Simulation summary

compound	space group	system	functional	γ_surf [J/m²]
Ba3SrCa2W2O12	P1	(11-2) surface	r2SCAN	1.14
ilmenite-type MgGeO3	-	(11-26) surface plane	r2SCAN	1.41
CuPt2Sr3	Pnma, #62	(102) surface plane	r2SCAN	0.64
Ga7Ag8SbSe8S8	P1, #1	(11-1) surface plane	r2SCAN	0.34
BaPd6Ga4	P-6m2	(11-20) surface	r2SCAN	1.09
SnGa4Sb2Te	I-4, #82	(132) surface plane	r2SCAN+rVV10	0.71
AlPdGd	P-62m, #189	(10-10) surface plane	r2SCAN	1.38
AlFeV6	Pm-3, #200	(312) surface plane	r2SCAN	2.73